Computed values

When a neutral Sc-on-Y antisite defect (Sc_Y) in BBr5Sc2Y2 in #12 (30-atom simulation cell) is calculated with DFT-r2SCAN, the mean outward shift of the defect site's first shell of neighbours is -0.068 Å and the largest shift of a host atom is 0.132 Å.
When the AlAs4BGa2 (11-20) surface in #160 (film 7.7 angstroms in thickness) is calculated with BEEF-vdW, the electron affinity is 4.32 eV.